Calculated properties

1. Ge3Nb3Ti2 (space group #193), Hf(Ti), site fraction 1/8: r2SCAN-L DOS near EF (about ±0.4 eV) 0.877 states/eV per atom
2. USb2 (space group P4/nmm), Bi substituting for Sb (8-fold site), 1 in 16: vdW-DF2 DOS near EF (about ±0.4 eV) 1.670 states/eV per atom, total spin magnetic moment of the cell 0.001 Bohr magnetons, maximum local spin moment 1.952 Bohr magnetons